Calculated properties

crystal; case; theory; remark; result
PH3/m-HfO2(-111), hydroxylated (terminal OH: 2.3 nm⁻², bridging OH: 2.3 nm⁻², H2O: 2.3 nm⁻²); coverage 0.76 per nm², intact; rev-vdW-DF2//r2SCAN+rVV10; not checked against measurements; adsorption energy (negative if bound) -0.56 eV
di-sec-butylamine adsorbed on bare Cu(111); coverage 0.67 per nm², intact; r2SCAN+rVV10; this method missed its lab check; adsorption energy (negative if bound) -1.35 eV
acetone adsorbed on Si(100)-(2×1), with one Cl on each dimer atom; coverage 0.85 per nm², intact; r2SCAN+rVV10; "not checked against measurements; at best metastable, as a reacted form is lower in r2SCAN+rVV10"; adsorption energy (negative if bound) -0.26 eV
H2 on Ru(10-15) with 11.8 preadsorbed O atoms per nm²; 1.35 nm² cell; r2SCAN+rVV10//rev-vdW-DF2; "the same calculation in rev-vdW-DF2 missed its lab check on clean surfaces; the search may have missed a lower arrangement of the layer"; adsorption energy E_ads (negative = bound) -0.56 eV
HCl adsorbed on Mo(321); -; RPBE//rev-vdW-DF2; "the same calculation in rev-vdW-DF2 missed its lab check; some starts fell apart, so it may be short-lived"; adsorption energy E_ads (negative = bound) 0.03 eV
Hf(NEtMe)4 adsorbed on amorphous SiO2 with 4.1 Si-CH3 per nm²; coverage 0.69 per nm², intact; ωB97M-V//r2SCAN+rVV10; "not checked against measurements; one small patch, and a learned potential made the glass"; adsorption energy (negative if bound) -1.04 eV
CH3NH2 on Co(0001); -; optB88-vdW//rev-vdW-DF2; the same calculation in rev-vdW-DF2 missed its lab check; "adsorption energy E_ads (negative = bound) -1.09 eV; E_f [CH4(g)/NH3(g)/H2(g) reference] -0.06 eV"
adsorbed PF5 on hydroxylated alpha-Al2O3(0001), 15.3 bridging OH/nm²; coverage 0.73 per nm², intact; rev-vdW-DF2//r2SCAN+rVV10; "not checked against measurements; at best metastable, as a reacted form is lower in r2SCAN+rVV10; a bond of the surface opens"; adsorption energy (negative if bound) -1.08 eV
EtSH adsorbed on a free monolayer of WSe2; coverage 0.66 per nm², intact; r2SCAN+rVV10; not checked against measurements; adsorption energy (negative if bound) -0.33 eV
atomic H adsorbed on bare WC(0001), ending in W; coverage 1.14 per nm²; RPBE; the same calculation in r2SCAN+rVV10 missed its lab check; "adsorption energy (negative if bound) -3.21 eV; energy of adsorption from half an isolated H2 molecule -0.92 eV"
H2O adsorbed on bare Ni(111); coverage 1.20 per nm², intact; RPBE; the same calculation in r2SCAN+rVV10 missed its lab check; adsorption energy (negative if bound) -0.09 eV
adsorbed CO2 on Ni–Si-terminated NiSi(010) (lattice constants ordered b < a < c); -; r2SCAN+rVV10//rev-vdW-DF2; the same calculation in rev-vdW-DF2 missed its lab check; "adsorption energy E_ads (negative = bound) -1.31 eV; E_f [H2O(g)/CH4(g)/H2(g) reference] 1.01 eV"
HCl/Pt(111), clean surface; coverage 0.94 per nm², intact; RPBE; "the same calculation in r2SCAN+rVV10 missed its lab check; at best metastable, as a reacted form is lower in r2SCAN+rVV10"; adsorption energy (negative if bound) -0.02 eV
AlCl3 on Rh(111); -; r2SCAN+rVV10//rev-vdW-DF2; "the same calculation in rev-vdW-DF2 missed its lab check; some starts fell apart, so it may be short-lived; the slab's lower magnetic state isn't used"; "adsorption energy E_ads (negative = bound) -2.53 eV; ΔEf (vs. Al(s), HCl(g), H2(g)) -5.65 eV"
HNMe2 adsorbed on bare Ge(100), with buckled dimers (p(2×2)); coverage 0.78 per nm², intact; RPBE-D3//r2SCAN+rVV10; the same calculation in r2SCAN+rVV10 missed its lab check; adsorption energy (negative if bound) -1.20 eV
SiCl3F on the Si-terminated (10-12) surface of NbSi2; -; r2SCAN+rVV10//rev-vdW-DF2; the same calculation in rev-vdW-DF2 missed its lab check; "adsorption energy E_ads (negative = bound) -0.40 eV; formation energy w.r.t. HF(g) + SiH4(g) + HCl(g) + H2(g) -4.26 eV"
CO adsorbed on chlorinated rutile TiO2(110), with 2.6 terminal Cl and 2.6 bridging Cl per nm²; coverage 0.87 per nm², intact; RPBE-D3//r2SCAN+rVV10; "not checked against measurements; depends on the slab's thickness"; adsorption energy (negative if bound) -0.39 eV
HCN on the Si-terminated (111) surface of CoSi2; -; RPBE//rev-vdW-DF2; the same calculation in rev-vdW-DF2 missed its lab check; "adsorption energy E_ads (negative = bound) -0.70 eV; E_f [CH4(g)/NH3(g)/H2(g) reference] 2.50 eV"
TiBr4 on a (2×2)-O overlayer at fcc hollows on Ir(111), θ_O = 1/4 ML; coverage 0.98 per nm², intact; vdW-DF2; "not checked against measurements; at best metastable, as a reacted form is lower in r2SCAN+rVV10; a bond of the surface opens"; adsorption energy (negative if bound) -1.60 eV
WF6 on W(110); -; optB88-vdW//rev-vdW-DF2; "the same calculation in rev-vdW-DF2 missed its lab check; an adsorbed state has a lower form, perhaps behind a barrier; some starts fell apart, so it may be short-lived"; "adsorption energy E_ads (negative = bound) -1.32 eV; ΔEf (vs. W(s), HF(g), H2(g)) -4.55 eV"
AlCl3 on the Al-terminated (100) surface of RuAl; -; r2SCAN+rVV10//rev-vdW-DF2; the same calculation in rev-vdW-DF2 missed its lab check; "adsorption energy E_ads (negative = bound) -2.66 eV; ΔEf (vs. Al(s), HCl(g), H2(g)) -5.78 eV"
Al(iPr-amd)I2 adsorbed on Al-terminated θ-CuAl2(001); iPr-amd: N,N'-diisopropylacetamidinate; RPBE//rev-vdW-DF2; "the same calculation in rev-vdW-DF2 missed its lab check; some starts fell apart, so it may be short-lived"; "adsorption energy E_ads (negative = bound) 1.08 eV; formation energy relative to Al(s), CH4(g), NH3(g), HI(g) and H2(g) 6.27 eV"
Hf(NMe2)4 adsorbed on amorphous Si3N4 with 4.3 NH2 and 4.3 NH per nm²; coverage 0.86 per nm², intact; ωB97M-V//r2SCAN+rVV10; "not checked against measurements; one small patch, and a learned potential made the glass; the surface is metastable, as it has a lower form; a bond of the surface opens"; adsorption energy (negative if bound) -1.74 eV
SiCl4 on an initially clean (110) surface of In0.5Ga0.5As; coverage 0.69 per nm², intact; r2SCAN+rVV10; "this method missed its lab check; the alloy is an ordered stand-in; at best metastable, as a reacted form is lower in r2SCAN+rVV10"; adsorption energy (negative if bound) -0.50 eV
MeOH adsorbed on fluorinated bixbyite In2O3(111), with 3.4 bridging F per nm²; coverage 0.56 per nm², intact; r2SCAN+rVV10; not checked against measurements; adsorption energy (negative if bound) -1.33 eV
CH3F adsorbed on NiAl(110) exposing both Al and Ni atoms; -; r2SCAN+rVV10//rev-vdW-DF2; the same calculation in rev-vdW-DF2 missed its lab check; "adsorption energy E_ads (negative = bound) -0.30 eV; E_f [CH4(g)/HF(g)/H2(g) reference] 0.90 eV"